{"compound": "epsilon-InSe", "space_group": "P-6m2", "system": "+0.5% uniaxial strain along [11-20]", "method": "r2SCAN+D3(BJ)", "lowest optical phonon frequency at Γ (imaginary shown as negative) [1/cm]": 17.42}